{"compound": "HgZn15Ga2Al2S16Cl12", "space_group": "P-4", "method": "HSE06", "calculated band gap [eV]": 2.9}
{"compound": "TlLa2O2", "space_group": "I4/mmm", "method": "PBEsol", "cell volume per atom [A^3/atom]": 23}